First-principles data

When the (001) surface of FePd3Cu (space group Cmcm) (5.8 Å film) is calculated with DFT (PBEsol), the density of states within about 0.2 eV of the Fermi level is 0.803 states/eV per atom, the spin polarisation near the Fermi level is -65.38 % and the largest spin moment on one atom is 3.358 μB. When a (100)-oriented surface of InAu$_{2}$Hf$_{2}$ (space group #136) (11.2-Å-thick slab) is calculated with hybrid DFT (HSE06), the density of states within about 0.2 eV of the Fermi level is 0.489 states/eV per atom. When a (11$\bar{2}$0)-oriented surface of Ni$_{5}$Pd (space group #187) (3.8-Å-thick slab) is calculated with DFT (r2SCAN), the work function is 4.46 eV. When iodine replacing sulfur (I$_\text{S}$) (site 4 of 4) in 8H-zinc monosulfide (with 3.12% iodine) is calculated with DFT (r2SCAN), the lattice constant a is 3.826 Å, the lattice constant c is 25.10 Å, the mean distance from the doped site to its 4 nearest neighbours is 2.861 Å and the change in volume per atom is 1.634 %. When the (11-20) surface of Al3BN2P2 (space group P3m1) (6.6 Å film) is calculated with DFT (PBEsol), the electron affinity is 3.63 eV. When a neutral vacancy on the tellurium sublattice (V$_\text{Te}$) (next to 2 Cd, 1 Hg and 1 Zn) in Zn$_{2}$HgCd$_{3}$Te$_{6}$ (space group #6) (cell size N$_{atoms}$ = 24) is calculated with hybrid DFT (HSE06), the theoretical widest gap near the Fermi level is 1.410 eV and the theoretical gap between filled and empty levels is 1.410 eV. We ran HSE12s on Cd substituting for Mg in MgLaCuGa2 (space group I-4m2) (1 in 5) and found that its density of states within about 0.4 eV of the Fermi level is 0.395 states/eV per atom. When InCuPd$_{2}$Sc$_{4}$ (space group #166) is calculated with HSEsol, the density of states within about 0.4 eV of the Fermi level is 0.502 states/eV per atom. When a neutral indium-on-aluminum antisite (In$_\text{Al}$) (site 2 of 4) in Al$_{2}$In$_{2}$N$_{3}$P (space group #6) (32-atom simulation cell, with respect to the elemental phases) is calculated with SevenNet-0 (machine-learned potential), the formation energy is 2.86 eV. When S substituting for Se in MgHg3Se2Te2 (space group Cmm2) (1 in 8) is calculated with DFT (r2SCAN), the substitution energy is 0.01 eV. We ran DFT (PBEsol) on a neutral gold-on-palladium antisite (Au$_\text{Pd}$) in AuPd (space group #12) (cell size N$_{atoms}$ = 36) (remark: doubtful: the average over energy may be far from the value at the Fermi level itself, and can even change the other way) and found that its density of states within about 0.4 eV of the Fermi level is 0.877 states/eV per atom. We ran HSEsol on Al$_{5}$GaP$_{4}$As$_{2}$ (space group #156) and found that its theoretical widest gap near the Fermi level is 1.748 eV and its theoretical gap between filled and empty levels is 1.748 eV. When NaPbIrH6 (space group F-43m) is calculated with hybrid DFT (HSE06), the theoretical widest gap near the Fermi level is 2.954 eV and the theoretical gap between filled and empty levels is 2.954 eV. We ran vdW-DF3-opt1 on a (110)-oriented surface of BiIrSc (space group #216) (6.8-Å-thick slab) and found that its density of states within about 0.2 eV of the Fermi level is 0.964 states/eV per atom. We ran PET-OMAD-S (machine-learned potential) on a neutral Pt interstitial in Pt5GaP (space group P4/mmm) (28-atom cell, from the pure elements) and found that its formation energy is 2.95 eV. We ran DFT (PBEsol) on neutral interstitial boron (B$_\text{i}$) in Zn$_{4}$Ba$_{3}$Ge$_{2}$ (space group #12) (27-atom simulation cell, with respect to the elemental phases) and found that its formation energy is 1.75 eV.